Compound; Case; Method; Remark; ⁹¹Zr dipolar hyperfine term T (A∥ = a_iso + 2T) [MHz]
monoclinic ZrO2; gallium–vacancy complex (Ga_Zr–V_O), charge 0, spin 1/2, on the O site with 3 Zr at a mean 2.09 Å, about C1 symmetry, nucleus: Zr with 6 O at 2.04 to 2.28 Å, 3.48 Å from the atom with the most spin; hybrid DFT (HSE06); "hardly checked against measurements for such a metal; this charge is never the stable one; the orbital term is left out, and may be large; the isotropic part lacks core polarization"; -9.94